Simulation summary

## monoclinic ZrO2 (space group P21/c), Ni on Zr's site, charge -1, spin 1/2, about C1 symmetry, nucleus: Zr with 7 O at 2.05 to 2.30 Å, 3.8 Å from the atom with the most spin
HSE06 hybrid DFT results
remark: not checked against measurements
quadrupole interaction constant eQV_zz/h for zirconium-91: -27.9 MHz
quadrupolar asymmetry parameter η_Q: 0.44